When solid Ti(C14H24N)(C7H7) (C14H24N has SMILES Cc1c(C(C)(C)C)[n-]c(C(C)(C)C)c1C, C7H7 has SMILES C1=CC=C[CH-]C=C1) (molecular crystal, space group P212121, 4 formula units per primitive cell, hypothetical packing copied from the Zr analogue) is calculated with rev-vdW-DF2, the density is 1.258 g cm⁻³, the shortest lattice parameter is 9.477 angstrom, the second largest of the lattice parameters a, b and c is 13.779 angstrom and the length of the longest crystallographic axis is 13.958 angstrom.
When Sn_C in 3C-silicon carbide in F-43m (neutral charge state, defect density 1×10²⁰ cm⁻³) is calculated with r2SCAN + T-matrix and Boltzmann transport (remark: this method missed its lab check; may not be converged in the phonon mesh), the lattice thermal conductivity at 300 K with a boundary scattering length of 20 nm is 28.1 W/(m K), the lattice thermal conductivity at 300 K with a boundary scattering length of 100 nm is 58.5 W/(m K) and the lattice thermal conductivity at 300 K with a boundary scattering length of 1000 nm is 90.5 W/(m K).
We ran r2SCAN+rVV10 on layered hexagonal phase of GaN with a lutetium cation fraction of 16.7%, constrained to stay flat (pinned to the wurtzite polymorph's (0001) surface mesh, biaxial in-plane strain of -3%, cation disorder from a single Ga40Lu8N48 SQS) (remark: the same calculation in HSE06 missed its lab check) and found that its computed Eg (counting any defect levels) is 1.6 eV.
When the gas-phase dissociation AcOtBu → (CH3)3COC(O)CH2 + H (parent molecule: tert-butyl acetate) is calculated with B2GP-PLYP-D3(BJ)//ωB97X-D3(BJ) (remark: not checked against measurements), the BDE(0 K) is 4.11 eV.
When the etch step (*N)2(*NH)Si(CF3) + HCl(g) → (*N)2(*NH)SiCl + CHF3(g) (HCl replacing CF3) on β-Si3N4(0001) with NH2 and NH coverages of 6.0 and 6.0 nm⁻² (lateral cell size: 1.50 nm²) is calculated with r2SCAN+rVV10 (remark: this method missed its lab check on barriers), the activation energy from the adsorbed state is 2.12 eV, the ΔETS vs. isolated reactants is 1.89 eV and the reverse barrier from the adsorbed products is 3.47 eV.
When MoO2I2 adsorbed on B-precovered Mo(110) with 23.2 B atoms per nm² (periodic surface cell of 1.12 square nanometres) is calculated with optB88-vdW//rev-vdW-DF2 (remark: the same calculation in rev-vdW-DF2 missed its lab check on clean surfaces; it may split as it lands; it binds differently on the clean surface), the shift in adsorption energy vs. the clean surface (positive if weaker) is 4.42 eV.
When substoichiometric polar Pca2_1 ZrO2 with uncompensated oxygen vacancies occupying 4.69% of the O sublattice (uniform P → −P switching, polar ↔ spacer layer conversion, unstressed Zr32O61 cell) is calculated with GGA-PBEsol (remark: not checked against measurements; an electronic state is unsure), the energy difference between the reversed and initial states at fixed dopant positions is 21.4 meV per formula unit.
When an ordered monolayer of the thiol C8H18S (R-SH → RS* + ½ H2, R = octyl) on adsorbate-free Pt(111) surface (3.75 molecules per square nanometre, with 1 in the computational cell) is calculated with rev-vdW-DF2, the number of gauche torsions along the tails, Ng is 0 per cell, the average number of bonds between adsorbate and surface, Nb is 3 per molecule and the mean d(S_mol–Pt_surf) is 2.51 angstrom.
When the aqueous half-reaction [Cu(C3H4N2)(H2O)5]²⁺ + e⁻ ⇌ [Cu(C3H4N2)(H2O)3]⁺ + 2 H2O (ligand, in any protonation state: pyrazole) is calculated with r2SCAN-D4/SMD//B3LYP-D4 with no outer waters and a literature proton hydration energy (remark: the same calculation in ωB97M-V/SMD missed its lab check; the method's mean absolute error on like measurements is 0.26 V), the standard reduction potential on the SHE scale is 0.46 V.
We ran harmonic transition-state theory on optB88-vdW//rev-vdW-DF2 on the surface reaction CH2C* → CHC* + H* on the Al-terminated γ-TiAl(110) surface (remark: the same calculation in rev-vdW-DF2 missed its lab check on barriers) and found that its log10 k_fwd (s⁻¹) at 200 °C is 6.5, its log10 k_fwd (s⁻¹) at 300 °C is 7.5, its log10 k_fwd (s⁻¹) at 400 °C is 8.2 and its 300 °C reverse rate constant per site at unit coverages, log10(k/s⁻¹) is 3.2.
We ran r2SCAN+rVV10 on rutile TiO2 with 1 Sc for Ti and 1 F for O in 16 formula units (lowest arrangement found, stress-free, space group Cm) (remark: not checked against measurements) and found that its mean bond distance around Ti is 1.952 angstrom, its shortest bond distance involving titanium is 1.800 angstrom, its ECN of Ti is 5.9, its largest deviation of Ti from its ideal lattice site is 0.20 angstrom, its mean bond distance around Sc is 2.054 angstrom and its shortest bond distance involving scandium is 2.028 angstrom.
We ran r2SCAN on HSE06 geometries on the C_Si–C_i pair in c-silicon (charge -1, spin 1/2, about C2v symmetry, nucleus: Si with 4 Si at 2.34 to 2.35 Å, 4.43 Å from the atom with the most spin, mean of 4 alike) (remark: the isotropic part lacks core polarization) and found that its isotropic hyperfine interaction with the ²⁹Si nucleus is -6.85 MHz and its ²⁹Si anisotropic hyperfine parameter b (with A∥ = a + 2b) is -1.37 MHz.
When the (31-42)-twin boundary in A3-structured Hf is calculated with GGA-PBEsol (remark: not checked against measurements; may depend on the cell's size; the boundary is a wide layer), the W_sep is 3.32 J/m^2.
We ran HSE06 on r2SCAN geometries on a Zn atom (bonded to 5 O at 1.95 to 2.21 Å) in amorphous In-Ga-Zn oxide (In:Ga:Zn = 1:2:1) (defect-free, quenched sample 2) (remark: such values missed their lab check; a learned potential made the glass) and found that its zinc-67 quadrupolar coupling C_Q is -22.9 MHz.
When an atomic Cl adlayer on the Mo/Si-terminated (110) surface of tetragonal MoSi2 (periodic surface cell of 1.25 square nanometres) is calculated with optB88-vdW//rev-vdW-DF2 (remark: not checked against measurements), the adlayer formation energy per adsorbate at 0.8/nm², with gas-phase Cl2 as the reference state is -2.36 eV, the adlayer formation energy per adsorbate at 3.2/nm², with gas-phase Cl2 as the reference state is -2.23 eV, the adlayer formation energy per adsorbate at 5.6/nm², with gas-phase Cl2 as the reference state is -2.14 eV, the adlayer formation energy per adsorbate at 7.2/nm², with gas-phase Cl2 as the reference state is -1.98 eV, the adlayer formation energy per adsorbate at 8.8/nm², with gas-phase Cl2 as the reference state is -1.86 eV and the adlayer formation energy per adsorbate at 9.6/nm², with gas-phase Cl2 as the reference state is -1.80 eV.
When the B_Al–V_Al pair in wurtzite aluminum nitride (charge -3, atom: N with 1 B at 1.50 Å and 2 Al at 1.84 to 1.85 Å, 1.5 Å from the defect) is calculated with PBEsol ΔSCF on r2SCAN geometries (remark: such values missed their lab check), the N 1s XPS chemical shift relative to the defect-free host is -2.41 eV.